monoclinic Li3LaAg2Au2 (C2/m) was studied in PET-MAD-S 1.6 (machine-learned potential), where its alloy formation enthalpy from the R-3m parent compounds Li3LaAg4 and Li3LaAu4 equals -43.47 meV atom⁻¹.